First-principles data

Crystal  System  Theory  Remark  Transition-state Bader charge summed over all atoms of the incoming gas [e]
α-cristobalite SiO2(101) with 4.9 F per nm²  etch step (*O)3SiF + ClF3(g) → (*O)2SiF2 + *OClF2 (ClF3 breaking the Si-O back bond), 1.63 nm² cell  r²SCAN+rVV10  charges from the smooth valence density  -0.20